[DFT-r2SCAN] Sc3Ge7 (Cmmm): plasma frequency = 4.60 eV, rms Fermi velocity = 6.87 ×10⁵ m/s, resistivity times mean free path = 17.3 ×10⁻¹⁶ Ω m², lowest plasma frequency = 3.13 eV, highest plasma frequency = 5.46 eV, resistivity times mean free path along best axis = 12.9 ×10⁻¹⁶ Ω m²
[DFT-r2SCAN] Sc6Ni2In (Immm): plasma frequency = 1.44 eV, rms Fermi velocity = 1.27 ×10⁵ m/s, resistivity times mean free path = 33.7 ×10⁻¹⁶ Ω m², lowest plasma frequency = 1.28 eV, highest plasma frequency = 1.56 eV, resistivity times mean free path along best axis = 29.4 ×10⁻¹⁶ Ω m²
[DFT-r2SCAN] BaCuAl2 (R-3m): plasma frequency = 4.32 eV, rms Fermi velocity = 6.17 ×10⁵ m/s, resistivity times mean free path = 18.1 ×10⁻¹⁶ Ω m², lowest plasma frequency = 3.09 eV, highest plasma frequency = 4.82 eV, resistivity times mean free path along best axis = 15.6 ×10⁻¹⁶ Ω m²
[r²SCAN+rVV10] La5AuTe4 (No. 87): plasma frequency = 1.64 eV, rms Fermi velocity = 2.96 ×10⁵ m/s, resistivity times mean free path = 56.6 ×10⁻¹⁶ Ω m², lowest plasma frequency = 1.11 eV, highest plasma frequency = 1.86 eV, resistivity times mean free path along best axis = 45.9 ×10⁻¹⁶ Ω m²
[DFT-r2SCAN] rhodium diarsenide (No. 58): plasma frequency = 3.43 eV, rms Fermi velocity = 5.25 ×10⁵ m/s, resistivity times mean free path = 22.6 ×10⁻¹⁶ Ω m², lowest plasma frequency = 2.91 eV, highest plasma frequency = 4.28 eV, resistivity times mean free path along best axis = 14.2 ×10⁻¹⁶ Ω m²
[DFT-r2SCAN] VCr2PtN (No. 123): plasma frequency = 4.15 eV, rms Fermi velocity = 3.83 ×10⁵ m/s, resistivity times mean free path = 12.1 ×10⁻¹⁶ Ω m², lowest plasma frequency = 4.13 eV, highest plasma frequency = 4.16 eV, resistivity times mean free path along best axis = 10.5 ×10⁻¹⁶ Ω m²
[DFT-r2SCAN] KPtUS3 (No. 63): plasma frequency = 1.70 eV, rms Fermi velocity = 2.47 ×10⁵ m/s, resistivity times mean free path = 43.9 ×10⁻¹⁶ Ω m², lowest plasma frequency = 0.06 eV, highest plasma frequency = 2.57 eV, resistivity times mean free path along best axis = 19.3 ×10⁻¹⁶ Ω m²
[DFT-r2SCAN] MgPtZn11 (C2/m): plasma frequency = 6.10 eV, rms Fermi velocity = 8.65 ×10⁵ m/s, resistivity times mean free path = 12.3 ×10⁻¹⁶ Ω m², lowest plasma frequency = 5.69 eV, highest plasma frequency = 6.61 eV, resistivity times mean free path along best axis = 10.8 ×10⁻¹⁶ Ω m²
[DFT-r2SCAN] Sc6Ru5Pt (No. 65): plasma frequency = 6.15 eV, rms Fermi velocity = 6.75 ×10⁵ m/s, resistivity times mean free path = 9.23 ×10⁻¹⁶ Ω m², lowest plasma frequency = 5.99 eV, highest plasma frequency = 6.36 eV, resistivity times mean free path along best axis = 8.67 ×10⁻¹⁶ Ω m²
[DFT-r2SCAN] Ti4PdAg (No. 123): plasma frequency = 3.36 eV, rms Fermi velocity = 3.96 ×10⁵ m/s, resistivity times mean free path = 18.1 ×10⁻¹⁶ Ω m², lowest plasma frequency = 3.25 eV, highest plasma frequency = 3.57 eV, resistivity times mean free path along best axis = 14.9 ×10⁻¹⁶ Ω m²
[r²SCAN+rVV10] CaPdBi3 (No. 38): plasma frequency = 3.89 eV, rms Fermi velocity = 6.32 ×10⁵ m/s, resistivity times mean free path = 22.8 ×10⁻¹⁶ Ω m², lowest plasma frequency = 2.83 eV, highest plasma frequency = 4.95 eV, resistivity times mean free path along best axis = 14.7 ×10⁻¹⁶ Ω m²
[DFT-r2SCAN] Pd8BiTe2 (Cm): plasma frequency = 3.42 eV, rms Fermi velocity = 4.11 ×10⁵ m/s, resistivity times mean free path = 18.4 ×10⁻¹⁶ Ω m², lowest plasma frequency = 2.92 eV, highest plasma frequency = 3.89 eV, resistivity times mean free path along best axis = 14.4 ×10⁻¹⁶ Ω m²
[DFT-r2SCAN] Mg4Ru2GeSi (No. 187): plasma frequency = 5.07 eV, rms Fermi velocity = 5.54 ×10⁵ m/s, resistivity times mean free path = 11.8 ×10⁻¹⁶ Ω m², lowest plasma frequency = 3.16 eV, highest plasma frequency = 5.80 eV, resistivity times mean free path along best axis = 10.2 ×10⁻¹⁶ Ω m²
[DFT-r2SCAN] Sc3IrIn2Al3 (No. 189): plasma frequency = 3.18 eV, rms Fermi velocity = 5.04 ×10⁵ m/s, resistivity times mean free path = 25.2 ×10⁻¹⁶ Ω m², lowest plasma frequency = 3.14 eV, highest plasma frequency = 3.20 eV, resistivity times mean free path along best axis = 24.4 ×10⁻¹⁶ Ω m²
[DFT-r2SCAN] Ca2Pd6Ge (No. 166): plasma frequency = 3.57 eV, rms Fermi velocity = 6.14 ×10⁵ m/s, resistivity times mean free path = 25.7 ×10⁻¹⁶ Ω m², lowest plasma frequency = 3.44 eV, highest plasma frequency = 3.81 eV, resistivity times mean free path along best axis = 23.6 ×10⁻¹⁶ Ω m²
[DFT-r2SCAN] Y2Cu3Al5 (No. 72): plasma frequency = 4.23 eV, rms Fermi velocity = 5.78 ×10⁵ m/s, resistivity times mean free path = 17.1 ×10⁻¹⁶ Ω m², lowest plasma frequency = 4.01 eV, highest plasma frequency = 4.44 eV, resistivity times mean free path along best axis = 16.3 ×10⁻¹⁶ Ω m²
[r²SCAN+rVV10] BaCoP (P4/nmm): plasma frequency = 2.72 eV, rms Fermi velocity = 3.89 ×10⁵ m/s, resistivity times mean free path = 26.9 ×10⁻¹⁶ Ω m², lowest plasma frequency = 1.68 eV, highest plasma frequency = 3.11 eV, resistivity times mean free path along best axis = 21.3 ×10⁻¹⁶ Ω m²
[DFT-r2SCAN] Y2Au4Ga5 (Fmmm): plasma frequency = 4.21 eV, rms Fermi velocity = 6.63 ×10⁵ m/s, resistivity times mean free path = 19.6 ×10⁻¹⁶ Ω m², lowest plasma frequency = 3.79 eV, highest plasma frequency = 4.61 eV, resistivity times mean free path along best axis = 17.2 ×10⁻¹⁶ Ω m²
[r²SCAN+rVV10] La4PSeS2 (No. 10): plasma frequency = 4.08 eV, rms Fermi velocity = 6.25 ×10⁵ m/s, resistivity times mean free path = 19.3 ×10⁻¹⁶ Ω m², lowest plasma frequency = 3.65 eV, highest plasma frequency = 4.30 eV, resistivity times mean free path along best axis = 17.7 ×10⁻¹⁶ Ω m²
[DFT-r2SCAN] Hf4RhCu (No. 123): plasma frequency = 3.81 eV, rms Fermi velocity = 4.34 ×10⁵ m/s, resistivity times mean free path = 15.2 ×10⁻¹⁶ Ω m², lowest plasma frequency = 2.78 eV, highest plasma frequency = 4.23 eV, resistivity times mean free path along best axis = 12.5 ×10⁻¹⁶ Ω m²
[DFT-r2SCAN] La2Ni2Zn (No. 127): plasma frequency = 3.58 eV, rms Fermi velocity = 4.08 ×10⁵ m/s, resistivity times mean free path = 16.5 ×10⁻¹⁶ Ω m², lowest plasma frequency = 3.36 eV, highest plasma frequency = 3.99 eV, resistivity times mean free path along best axis = 12.8 ×10⁻¹⁶ Ω m²
[DFT-r2SCAN] TiFeNiIr (Pmmm): plasma frequency = 4.62 eV, rms Fermi velocity = 4.42 ×10⁵ m/s, resistivity times mean free path = 11.2 ×10⁻¹⁶ Ω m², lowest plasma frequency = 4.28 eV, highest plasma frequency = 4.94 eV, resistivity times mean free path along best axis = 10.1 ×10⁻¹⁶ Ω m²
[DFT-r2SCAN] La3Ni7Ru2 (R-3m): plasma frequency = 1.85 eV, rms Fermi velocity = 2.05 ×10⁵ m/s, resistivity times mean free path = 32.8 ×10⁻¹⁶ Ω m², lowest plasma frequency = 1.62 eV, highest plasma frequency = 1.95 eV, resistivity times mean free path along best axis = 29.8 ×10⁻¹⁶ Ω m²
[DFT-r2SCAN] LaY2Cu4Ga2 (No. 12): plasma frequency = 3.62 eV, rms Fermi velocity = 3.61 ×10⁵ m/s, resistivity times mean free path = 14.9 ×10⁻¹⁶ Ω m², lowest plasma frequency = 2.88 eV, highest plasma frequency = 4.44 eV, resistivity times mean free path along best axis = 11.3 ×10⁻¹⁶ Ω m²